{"compound": "CaMgSn", "space_group": "P-62m", "method": "DFT (r2SCAN)", "permittivity at 633 nm (ε1)": 8.0, "permittivity at 633 nm (ε2)": 39}
{"compound": "Ag6InBi", "space_group": "Pmm2", "method": "DFT (r2SCAN)", "permittivity at 633 nm (ε1)": -16, "permittivity at 633 nm (ε2)": 20}
{"compound": "rhombohedral Ag3AuCa3", "space_group": "R-3, #148", "method": "DFT (r2SCAN)", "permittivity at 633 nm (ε1)": -12, "permittivity at 633 nm (ε2)": 10}
{"compound": "tetragonal AuGe2LaNi", "space_group": "P4/nmm, #129", "method": "DFT (r2SCAN)", "permittivity at 633 nm (ε1)": 1.3, "permittivity at 633 nm (ε2)": 15}
{"compound": "rhombohedral BaIn2Sr4", "space_group": "R-3m, #166", "method": "DFT (r2SCAN)", "permittivity at 633 nm (ε1)": -2.1, "permittivity at 633 nm (ε2)": 14}
{"compound": "hexagonal CaNi2Sn", "space_group": "P63/mmc, #194", "method": "DFT (r2SCAN)", "permittivity at 633 nm (ε1)": -1.4, "permittivity at 633 nm (ε2)": 9.6}
{"compound": "Sc2Ir12Si7", "space_group": "P-6", "method": "DFT (r2SCAN)", "permittivity at 633 nm (ε1)": 6.6, "permittivity at 633 nm (ε2)": 25}
{"compound": "hexagonal zirconium(III) chloride (ZrCl3)", "space_group": "P63/mcm, #193", "method": "r²SCAN+rVV10", "permittivity at 633 nm (ε1)": 1.9, "permittivity at 633 nm (ε2)": 0.13}
{"compound": "YMg5Rh6", "space_group": "Cmmm", "method": "DFT (r2SCAN)", "permittivity at 633 nm (ε1)": -5.7, "permittivity at 633 nm (ε2)": 15}
{"compound": "orthorhombic Ga3NbRu4", "space_group": "Pmmm, #47", "method": "DFT (r2SCAN)", "permittivity at 633 nm (ε1)": 15, "permittivity at 633 nm (ε2)": 21}
{"compound": "tetragonal CuPdPt4", "space_group": "P4/mmm, #123", "method": "DFT (r2SCAN)", "permittivity at 633 nm (ε1)": -21, "permittivity at 633 nm (ε2)": 20}
{"compound": "orthorhombic Sn7Y3", "space_group": "Cmmm, #65", "method": "DFT (r2SCAN)", "permittivity at 633 nm (ε1)": -8.7, "permittivity at 633 nm (ε2)": 25}
{"compound": "cubic AgPt6Sb", "space_group": "Fm-3m, #225", "method": "DFT (r2SCAN)", "permittivity at 633 nm (ε1)": -1.3, "permittivity at 633 nm (ε2)": 26}
{"compound": "RuRh2Pd2", "space_group": "P-3m1", "method": "DFT (r2SCAN)", "permittivity at 633 nm (ε1)": -31, "permittivity at 633 nm (ε2)": 28}
{"compound": "La3Cu2In7", "space_group": "Cmmm", "method": "DFT (r2SCAN)", "permittivity at 633 nm (ε1)": -4.1, "permittivity at 633 nm (ε2)": 19}
{"compound": "orthorhombic Co3Fe5", "space_group": "Immm, #71", "method": "DFT (r2SCAN)", "permittivity at 633 nm (ε1)": -1.5, "permittivity at 633 nm (ε2)": 19}